First-principles data

| Crystal | Space group | System | Method | Remark | Result |
|---|---|---|---|---|---|
| NbZr2HfN4 (11-20) surface | R3m | 4.8 Å film | DFT-PBEsol | - | density of electronic states g(E) within roughly 0.2 eV on either side of the Fermi level 0.574 states/eV per atom |
| PtCu6 | I4/mmm | - | DFT-HSE06 | - | density of electronic states g(E) within roughly 0.2 eV on either side of the Fermi level 0.236 states/eV per atom |
| Au2RhSc3 (101) surface | P4/mmm | 9.4 Å film | DFT-HSE06 | doubtful | density of electronic states g(E) within roughly 0.2 eV on either side of the Fermi level 0.547 states/eV per atom |
| CoNiAl6 | R3m | (11-20) surface, 6.9 Å film | DFT-PBEsol | - | density of electronic states g(E) within roughly 0.2 eV on either side of the Fermi level 0.690 states/eV per atom; spin polarization P close to the Fermi level -26.84 %; highest spin magnetic moment among all atomic sites 1.546 μ_B |
| Pd2AgSb | Fm-3m | - | DFT-HSE06 | - | density of electronic states g(E) within roughly 0.2 eV on either side of the Fermi level 0.391 states/eV per atom; average vF 8.161 10⁵ m/s |
| SnFe8 | I4/mmm | - | DFT-HSE06 | - | density of electronic states g(E) within roughly 0.2 eV on either side of the Fermi level 0.523 states/eV per atom; spin polarization P close to the Fermi level -59.66 %; highest spin magnetic moment among all atomic sites 2.925 μ_B |
| Ag2CaGeSi | I4mm | - | DFT-r2SCAN | - | density of electronic states g(E) within roughly 0.2 eV on either side of the Fermi level 0.274 states/eV per atom |
| Ga2IrO6 (001) surface | Pnnm | 12.5 Å film | DFT-r2SCAN | - | density of electronic states g(E) within roughly 0.2 eV on either side of the Fermi level 0.463 states/eV per atom |